Computed values

PBEsol gives Pb2ZrTiO6 (R3m) a total-energy difference E − E_P4/mmm of -35.48 meV per atom.

optB88-vdW gives NaHg2 (Fd-3m, no. 227) (2.5 GPa) (remark: doubtful) an average DOS within approximately ±0.2 eV of the Fermi level of 0.317 states/eV per atom.

optB88-vdW predicts that rutile SnO2 (+1.6% [001] uniaxial strain) has an E_strain of 2.522 meV per atom and a uniaxial stress σ (positive in tension) of 3.845 GPa.

LDA predicts that BaCu (P63/mmc, no. 194) ((11-20) in-plane biaxial strain of +3.6%) has an average DOS within approximately ±0.2 eV of the Fermi level of 0.710 states/eV per atom.